First-principles data

Crystal & Symmetry & Method & Result \\
\hline
Zn$_7$FeScO$_{10}$ & No. 6 & r2SCAN+U & net moment 0.00 μB/atom \\
Lu$_2$Co$_3$NiTl$_2$ & No. 25 & r2SCAN meta-GGA & density 11.64 g/cm³; energy above competing phases 62 meV/atom; cohesive energy 4.12 eV/atom; states at Fermi level 0.56 per eV per atom \\